Computed values

Task: estimate the RPBE-D3//r2SCAN+rVV10 result for the MoF₆/α-Al₂O₃(0001) adsorption system, bare surface (0.73 intact molecules per nm²) (remark: not checked against measurements; partly dissociated, with a bond stretched by over 18%; at best metastable, as a reacted form is lower in r2SCAN+rVV10; a bond of the surface opens).
Answer: adsorption energy E_ads (negative = exothermic) -1.96 eV

Task: estimate the RPBE//rev-vdW-DF2 result for SiH3Cl adsorbed on Si-terminated hexagonal MoSi2(10-11) (remark: the same calculation in rev-vdW-DF2 missed its lab check).
Answer: E_ads (negative if bound) 0.15 eV and formation energy relative to SiH₄(g), HCl(g) and H₂(g) -0.53 eV

Q: What does rev-vdW-DF2 give for HF on the bare (010) surface of orthorhombic NiSi (Pnma, b the shortest lattice parameter) (0.89 intact molecules per nm²) (remark: not checked against measurements; the thin slab distorts; the surface is metastable, as it has a lower form; at best metastable, as a reacted form is lower in r2SCAN+rVV10)?
A: The adsorption energy E_ads (negative = exothermic) is -0.21 eV.

Task: estimate the RPA@PBEsol//r2SCAN+rVV10 result for AlMe3 adsorbed on α-cristobalite SiO2(101) with 4.9 F per nm² (0.61 intact molecules per nm²) (remark: not checked against measurements; counts from the monomer, though the vapour can be largely dimers).
Answer: adsorption energy E_ads (negative = exothermic) -0.34 eV

Task: estimate the RPBE//rev-vdW-DF2 result for MoBr₄ on Mo(110) with 5.3 preadsorbed I atoms per nm² (1.12 nm² surface supercell) (remark: the same calculation in rev-vdW-DF2 missed its lab check on clean surfaces; the layer rearranges into a higher form than its reference, and a lower one may exist).
Answer: E_ads (negative if bound) -0.43 eV

Q: What does HSE06-D3//r2SCAN+rVV10 give for NH2 adsorbed on amorphous Si2N2O with 1.7 NH2, 3.4 OH and 3.4 NH per nm² (0.85 intact molecules per nm²) (remark: not checked against measurements; one small patch, and a learned potential made the glass; the surface is metastable, as it has a lower form; a bond of the surface opens)?
A: The adsorption energy E_ads (negative = exothermic) is -1.33 eV.

Q: What does r2SCAN+rVV10 give for AlMe adsorbed on bare Cu(111) (1.14 intact molecules per nm²) (remark: this method missed its lab check)?
A: The adsorption energy E_ads (negative = exothermic) is -3.32 eV.

Task: estimate the vdW-DF2 result for BCl3 adsorbed on bare Ir(111) (coverage 0.98 per nm², intact) (remark: the same calculation in r2SCAN+rVV10 missed its lab check; at best metastable, as a reacted form is lower in r2SCAN+rVV10).
Answer: adsorption energy E_ads (negative = exothermic) -0.38 eV

Q: What does HSE06-D3//r2SCAN+rVV10 give for BH₃ precursor or reactant on an unpassivated monoclinic ZrO₂(-111) surface (0.75 intact molecules per nm²) (remark: not checked against measurements; counts from the monomer, though the vapour can be largely dimers)?
A: The adsorption energy E_ads (negative = exothermic) is -2.54 eV.

Q: What does r2SCAN+rVV10 give for CF2 adsorbed on fluorinated rutile SnO2(110), with 4.7 terminal F and 4.7 bridging F per nm² (coverage 0.78 per nm², intact) (remark: not checked against measurements; depends on the slab's thickness; at best metastable, as a reacted form is lower in r2SCAN+rVV10; a bond of the surface opens)?
A: The adsorption energy E_ads (negative = exothermic) is -0.85 eV.

Task: estimate the RPA+rSE@PBEsol//r2SCAN+rVV10 result for HfCl₄ adsorbate on dimerized Si₀.₅Ge₀.₅(100), 2×1 reconstruction, every dimer atom carrying exactly one Cl (0.82 intact molecules per nm²) (remark: not checked against measurements; one random arrangement of the alloy).
Answer: adsorption energy E_ads (negative = exothermic) -0.38 eV

Task: estimate the ωB97M-V//r2SCAN+rVV10 result for H₂O on the 2×1 reconstructed Ge(100) surface terminated by one Cl per dimer atom (0.78 intact molecules per nm²) (remark: not checked against measurements).
Answer: adsorption energy E_ads (negative = exothermic) -0.61 eV